Simulation summary

At the LAK on r2SCAN geometries level, an O atom (bonded to 1 In, 1 Ga and 1 Zn; 3.22 Å from the defect) at interstitial H (charge +1; as a hydroxyl; nearest metals Zn at 2.5 Å, Zn at 2.5 Å, In at 2.6 Å, Zn at 2.7 Å and In at 2.7 Å) in In-Ga-Zn oxide (amorphous, 1:1:4 metal atomic ratio) (remark: such values missed their lab check; a learned potential made the glass; includes a lasting rearrangement of the glass) shows a ¹⁷O quadrupolar coupling constant C_Q of 4.83 MHz.
According to LAK ΔSCF on r2SCAN geometries, an Al atom (bonded to 4 O at 1.74 to 1.82 Å; 3.0 Å into the amorphous Al2O3 from the electrode's outer plane) in a stack of amorphous Al2O3 sandwiched between TaN(001) electrodes with 4.8 additional O atoms/nm² (remark: atoms' shifts narrowly missed their lab check; one small model of the interface; the stack has a lower, rebuilt form; the oxide's binding energies are probably too high) has an Al 2p BE (vs. EF, calibrated to one measured line) of 75.65 eV.
According to LAK, delta-Ni2Al3 (remark: not checked against measurements) has a ρλ along the a axis at constant λ of 12.7 ×10⁻¹⁶ Ω m², a resistivity–mean free path product for transport along c, constant-λ approximation of 21.5 ×10⁻¹⁶ Ω m² and a product of bulk resistivity and electron mean free path, averaged over current directions, with constant mean free path of 14.7 ×10⁻¹⁶ Ω m².
At the r2SCAN+rVV10 level, Ca-alloyed SrTiO3 perovskite with 4 Ca on the Sr sublattice per 8 formula units (one quasi-random cell, (001) film clamped to the lattice of SrRuO3, space group Pm, pseudocubic axes a ≤ b) (remark: not checked against measurements; the perovskite cell's tilts and polarity may come from its cation order; for one orientation of the dopants; the cell is polar, so this may be a frozen ferroelectric's response; omits the quantum motion that keeps real SrTiO3 non-polar; includes local shifts around the defects) shows an ionic polarization calculated from formal charges of 29.7 μC/cm².